| Compound | Symmetry | Case | Functional | Remark | Defect formation energy [eV] |
|---|---|---|---|---|---|
| hexagonal CrIr3 | P6_3/mmc, No. 194 | neutral V(Cr), iridium-rich, 24 atoms/cell | r2SCAN+rVV10 | doubtful: it includes the strain energy of another functional's geometry | 2.21 |
| Ni5Ge3 | P63/mcm | neutral Ni vacancy (8-fold site), 32-atom cell, Ni-rich | PET-OMat-S (machine-learned potential) | - | 0.42 |